AcRuSi [P4/nmm] by r²SCAN -> crystallographic density Dx 8.16 g/cm^3, energy above the convex hull of competing phases -21 meV per atom, cohesive energy of the solid 5.60 eV per atom, total density of states (TDOS) at EF 0.64 per eV per atom
Sn3Sb2Se6 [Pnma] by r²SCAN -> crystallographic density Dx 5.65 g/cm^3, energy above the convex hull of competing phases 22 meV per atom, cohesive energy of the solid 3.09 eV per atom
YPd2Bi [Fm-3m] by r²SCAN -> crystallographic density Dx 10.36 g/cm^3, energy above the convex hull of competing phases 107 meV per atom, cohesive energy of the solid 4.41 eV per atom, total density of states (TDOS) at EF 0.27 per eV per atom
LiSc₂CCl₂ [P3̄m1] by r²SCAN -> crystallographic density Dx 3.13 g/cm^3, energy above the convex hull of competing phases 16 meV per atom, cohesive energy of the solid 4.91 eV per atom, total density of states (TDOS) at EF 0.30 per eV per atom
RbYO2 [R-3m] by r²SCAN -> crystallographic density Dx 5.01 g/cm^3, energy above the convex hull of competing phases -116 meV per atom, cohesive energy of the solid 5.58 eV per atom
cryolite-type sodium aluminum hexahydride by r²SCAN -> crystallographic density Dx 1.52 g/cm^3, energy above the convex hull of competing phases -13 meV per atom, cohesive energy of the solid 2.35 eV per atom; vs measured: density = 1.455 g/cm³
Nb₂CS₂ [P3m1] by r²SCAN+rVV10 -> crystallographic density Dx 5.47 g/cm^3, cohesive energy of the solid 6.55 eV per atom, total density of states (TDOS) at EF 0.04 per eV per atom
Rb₂₆Si₆O₂₅ [P3] by r²SCAN -> crystallographic density Dx 3.75 g/cm^3, energy above the convex hull of competing phases 30 meV per atom, cohesive energy of the solid 4.14 eV per atom
Th3SbO5 [P4/nmm] by r²SCAN+rVV10 -> crystallographic density Dx 9.91 g/cm^3, cohesive energy of the solid 7.66 eV per atom, total density of states (TDOS) at EF 0.14 per eV per atom
Ca₂AgSi [C2/m] by r²SCAN -> crystallographic density Dx 3.50 g/cm^3, energy above the convex hull of competing phases 44 meV per atom, cohesive energy of the solid 3.35 eV per atom, total density of states (TDOS) at EF 0.35 per eV per atom
CdI2-type MgI2 [P-3m1] by r²SCAN+rVV10 -> crystallographic density Dx 4.49 g/cm^3, cohesive energy of the solid 2.80 eV per atom; vs measured: density = 4.43 g/cm³ (hexagonal), cohesive energy = 2.52 eV per atom (heats of formation)
YZr₂Ta₃W₄ [P4/mmm] by r²SCAN -> crystallographic density Dx 13.03 g/cm^3, cohesive energy of the solid 7.11 eV per atom, total density of states (TDOS) at EF 0.673 per eV per atom
Rb2ZrF6 [Cmcm] by r²SCAN -> crystallographic density Dx 4.39 g/cm^3, energy above the convex hull of competing phases -16 meV per atom, cohesive energy of the solid 5.06 eV per atom
CF-type NaAlSiO₄ by r²SCAN -> crystallographic density Dx 3.85 g/cm^3, energy above the convex hull of competing phases 163 meV per atom, cohesive energy of the solid 5.77 eV per atom; vs measured: NaAlSiO4 (nepheline, P63): density = 2.6 g/cm³ (printed as specific gravity)
RbLiO [Cmce] by optB86b-vdW -> crystallographic density Dx 3.69 g/cm^3, energy above the convex hull of competing phases -10 meV per atom
ZrGa₃ [I4/mmm] by r²SCAN -> crystallographic density Dx 7.25 g/cm^3, energy above the convex hull of competing phases 12 meV per atom, cohesive energy of the solid 4.06 eV per atom, total density of states (TDOS) at EF 0.26 per eV per atom